Simulation summary

Formula  Symmetry  Case  Method  Remark  Result
α-cristobalite SiO2(101) with 4.9 single silanols per nm²  -  band of the bend of OH bonded to Si (mixed with the Si-O stretch of OH bonded to Si; motion of the slab's own bonds; the 3rd highest in wavenumber of 3 such; one mode per cell) at the reacting site after the step Hf-O-H* + ZnEt2 → Hf-O-ZnEt* + C2H6 (earlier: HfCl4 binds at O-H and loses Cl as HCl, then H2O replaces the grafted group's Cl with OH, releasing HCl (three times)), 1.6 nm² cell  DFT-PBEsol  such values missed their lab check in r2SCAN+rVV10; another conformer than in r2SCAN+rVV10; the product may have lower forms  harmonic frequency 884 1/cm
4H-SiC  P63mc  Al on Si's site next to interstitial C, 4H polytype, charge +3, Cs symmetry, local vibrational mode: the 2nd highest of 7 found about its light atoms, mostly of atoms other than the defect's C and Al  HSE06 at r²SCAN's lattice  further local modes may be missing  harmonic vibrational frequency 1144 1/cm